crystal, symmetry, system, functional, remark, E_surf [J/m^2]
rhombohedral MnFe3, "R-3m, no. 166", "(11-20) surface, film 6.0 angstroms in thickness", MEAM (force field), -, 2.13
ScInN2, P4/mmm, "(110) surface, 9.1 Å film", GGA-PBE, doubtful: it includes the strain energy of another functional's geometry, 0.85
Nowotny–Juza lithium zinc nitride, -, "(1 1 0) surface, film 8.6 angstroms in thickness", GGA-PBEsol, -, 1.17
trigonal InGa2Al3Sb6, "P31m, no. 157", "(10-10) surface, film 6.7 angstroms in thickness", GGA-PBE, -, 0.44